We ran rVV10 on Ta2MoWS8 in P1 and found that its formation energy is -1.04 eV per atom.
When Sr2YFeO6 in Fm-3m is calculated with vdW-DF2 (remark: not the ground state), the formation energy is -2.84 eV per atom.
When Li4CdN2 in R-3m is calculated with hybrid DFT (HSE06) (remark: doubtful: it includes the strain energy of another functional's geometry), the formation energy is -0.25 eV per atom.
We ran PET-MAD-S 1.6 (machine-learned potential) on Cu2CdGeTeSSe2 in Cm and found that its formation energy is -0.39 eV per atom.